Calculations on a sheet of HfSn3Se6S2 with DFT (PBE) yield a hole mass (harmonic mean over directions) of 0.449 m_e.
Calculations on LaSO (space group Cmce) with DFT (PBE) (remark: doubtful) yield a hole mass (harmonic mean over directions) of 0.904 m_e.
With DFT (r2SCAN), we obtain for ordered Sc<sub>0.5</sub>Al<sub>0.5</sub>N (space group P4/mmm, tetragonal) (+1.5% shear strain between [100] and [001]) a hole mass (harmonic mean over directions) of 0.352 m_e, an energy relative to the unstrained cell of 1.535 meV/atom and a shear stress of 3.277 GPa.
Calculations on half-Heusler FeSbTa (-1.5% uniaxial strain along [110]) with DFT (PBE) (remark: doubtful) yield a hole mass (harmonic mean over directions) of 0.980 m_e.
With DFT (PBEsol), we obtain for Cl3Cs2I3Tl2 (space group R3m) ((0001)-plane biaxial strain: +0.5%) a hole mass (harmonic mean over directions) of 0.667 m_e, an energy relative to the unstrained cell of 0.084 meV/atom and a mean in-plane stress, positive in tension of 0.108 GPa.
With AM05, we obtain for Li2TaSbO6 (space group R-3) a hole mass (harmonic mean over directions) of 2.211 m_e, a shear modulus (Hill average) of 98.00 GPa, a Young's modulus (Hill average) of 239.7 GPa, an elastic constant C11 of 269.0 GPa and an elastic constant C12 of 52.36 GPa.
Calculations on ordered Ga<sub>0.6</sub>Al<sub>0.4</sub>As (space group I-4m2, tetragonal) with DFT (PBE) yield a hole mass (harmonic mean over directions) of 0.118 m_e.
With DFT (LDA), we obtain for demicheleite-(I) (BiIS) a hole mass (harmonic mean over directions) of 1.327 m_e.
Calculations on AlBN<sub>2</sub> (space group Cm, monoclinic) (+4.5% uniaxial strain along [010], other dimensions held) with DFT (PBEsol) (remark: doubtful) yield a hole mass (harmonic mean over directions) of 1.253 m_e.
Calculations on ordered ZnS<sub>0.6</sub>Se<sub>0.2</sub>Te<sub>0.2</sub> (space group Imm2, orthorhombic) (-1.5% biaxial strain in the (001) plane) with WC (remark: doubtful) yield a hole mass (harmonic mean over directions) of 0.452 m_e.
Calculations on ordered PbZr<sub>0.5</sub>Ti<sub>0.5</sub>O<sub>3</sub> (space group Pmm2, orthorhombic) (-1.5% biaxial strain in the (001) plane) with DFT (PBEsol) (remark: doubtful) yield a hole mass (harmonic mean over directions) of 0.502 m_e.
Calculations on ordered Hf<sub>0.5</sub>Zr<sub>0.5</sub>O<sub>2</sub> (space group R-3m, rhombohedral) with AM05 yield a hole mass (harmonic mean over directions) of 0.702 m_e.
With DFT (PBEsol), we obtain for LaScAl2O6 (space group P-3m1) a hole mass (harmonic mean over directions) of 1.663 m_e, a shear modulus (Hill average) of 69.28 GPa, a Young's modulus (Hill average) of 183.7 GPa, an elastic constant C11 of 228.1 GPa and an elastic constant C12 of 127.1 GPa.
With DFT (PBEsol), we obtain for GaInO<sub>4</sub>Zn (space group R3m, rhombohedral) (-3% uniaxial strain along [11-20]) (remark: doubtful) a hole mass (harmonic mean over directions) of 1.011 m_e.
Calculations on OSn (space group Pmn2<sub>1</sub>, orthorhombic) (-3% biaxial strain in the (010) plane) with LDA (VWN) (remark: doubtful) yield a hole mass (harmonic mean over directions) of 0.813 m_e.
With DFT (LDA), we obtain for ordered In<sub>0.2</sub>Ga<sub>0.6</sub>Al<sub>0.2</sub>As (space group C2, monoclinic) (C2 order with 50% unlike pairs) a hole mass (harmonic mean over directions) of 0.059 m_e.
With DFT (PBE), we obtain for a two-dimensional crystal of ordered GeS<sub>0.5</sub>Se<sub>0.5</sub> (-1% biaxial strain in its plane) a hole mass (harmonic mean over directions) of 0.140 m_e.
With DFT (LDA), we obtain for tetragonal F<sub>2</sub>Zn (remark: doubtful) a hole mass (harmonic mean over directions) of 1.626 m_e.
Calculations on ordered Ge<sub>0.25</sub>Si<sub>0.75</sub>O<sub>2</sub> (space group Cmmm, orthorhombic) (+0.8% biaxial strain in the (001) plane) with TPSS yield a hole mass (harmonic mean over directions) of 1.283 m_e, an energy relative to the unstrained cell of 1.429 meV/atom and a mean in-plane stress, positive in tension of 3.704 GPa.
Calculations on ordered In<sub>0.125</sub>Ga<sub>0.875</sub>Se (space group P3m1, trigonal) (+2.4% shear strain between [1-100] and [0001]) with PBE+D3(BJ) yield a hole mass (harmonic mean over directions) of 0.191 m_e, an energy relative to the unstrained cell of 0.478 meV/atom and a shear stress of 0.242 GPa.
With DFT (PBEsol), we obtain for YSc2GaN4 (space group R-3m) a hole mass (harmonic mean over directions) of 0.612 m_e.
With r2SCAN+rVV10, we obtain for OSSn (space group P2<sub>1</sub>3, cubic) a hole mass (harmonic mean over directions) of 1.378 m_e.
Calculations on ordered Sc<sub>0.5</sub>In<sub>0.5</sub>N (space group R-3m, rhombohedral) with DFT (PBE) yield a hole mass (harmonic mean over directions) of 0.421 m_e, a shear modulus (Hill average) of 100.2 GPa, a Young's modulus (Hill average) of 253.5 GPa, an elastic constant C11 of 357.0 GPa and an elastic constant C12 of 103.7 GPa.
With DFT (PBE), we obtain for AlIn<sub>4</sub>N<sub>6</sub>Sc (space group Cm, monoclinic) a hole mass (harmonic mean over directions) of 1.384 m_e.
With DFT (r2SCAN), we obtain for SiO2 (space group P6222) (+3% uniaxial strain along [0001]) (remark: doubtful) a hole mass (harmonic mean over directions) of 2.189 m_e.
Calculations on La<sub>2</sub>LuO<sub>7</sub>Ta (space group Cmmm, orthorhombic) with RPBE (remark: doubtful) yield a hole mass (harmonic mean over directions) of 1.491 m_e.
With PBE+D3, we obtain for a two-dimensional crystal of AuCl (remark: doubtful) a hole mass (harmonic mean over directions) of 0.382 m_e.
With DFT (PBEsol), we obtain for SnSi2Ge3 (space group C222) (+1% biaxial strain in the (001) plane) (remark: doubtful: the gap is so narrow that the bands may be inverted) a hole mass (harmonic mean over directions) of 0.069 m_e.
With PBE+D3(BJ), we obtain for ordered Hf<sub>0.5</sub>Zr<sub>0.5</sub>S<sub>2</sub> (space group P-3m1, trigonal) (-0.8% uniaxial strain along [1-100]) a hole mass (harmonic mean over directions) of 0.632 m_e, an energy relative to the unstrained cell of 0.626 meV/atom and a uniaxial stress, positive in tension of -1.088 GPa.
With DFT (PBEsol), we obtain for ordered Ga<sub>0.75</sub>Al<sub>0.25</sub>P<sub>0.75</sub>As<sub>0.25</sub> (space group Cm, monoclinic) (+3% biaxial strain in the (010) plane) a hole mass (harmonic mean over directions) of 0.172 m_e, an energy relative to the unstrained cell of 19.22 meV/atom and a mean in-plane stress, positive in tension of 4.873 GPa.
Calculations on Sn2GeSiO8 (space group Pmmm) (-0.8% uniaxial strain along [100]) with DFT (PBE) yield a hole mass (harmonic mean over directions) of 1.651 m_e, an energy relative to the unstrained cell of 0.716 meV/atom and a uniaxial stress, positive in tension of -2.542 GPa.
With DFT (PBEsol), we obtain for Al<sub>2</sub>As<sub>5</sub>Ga<sub>4</sub>P (space group Cm, monoclinic) (+1.5% biaxial strain in the (100) plane) a hole mass (harmonic mean over directions) of 0.134 m_e, an energy relative to the unstrained cell of 4.796 meV/atom and a mean in-plane stress, positive in tension of 2.336 GPa.